## TaIrAl (P$\bar{6}$2m)
HSE06 hybrid DFT results
remark: doubtful: it includes the strain energy of another functional's geometry
ΔE$_f$: -0.8 eV/atom

## Cu$_8$In (I4/mmm)
r2SCAN+SOC results
remark: doubtful: it includes the strain energy of another functional's geometry
ΔE$_f$: 0.0 eV/atom

## Zr$_2$Ta$_3$C$_5$ (I4/mmm)
r2SCAN meta-GGA results
ΔE$_f$: -0.9 eV/atom

## Y2Sc2In2O (I4/mmm)
SCAN results
remark: doubtful: it includes the strain energy of another functional's geometry
ΔE$_f$: -1.5 eV/atom

## CuNbO$_3$ (R$\bar{3}$)
HSE06 hybrid DFT results
ΔE$_f$: -2.0 eV/atom

## Zr$_3$Ir$_2$PdAl$_3$ (P$\bar{6}$2m)
r2SCAN meta-GGA results
ΔE$_f$: -1.0 eV/atom

## Nb$_2$VW$_9$ (Immm)
r2SCAN+SOC results
ΔE$_f$: -0.1 eV/atom

## FeCo$_4$Ni (P3m1)
PET-OMat-S (machine-learned potential) results
ΔE$_f$: 0.0 eV/atom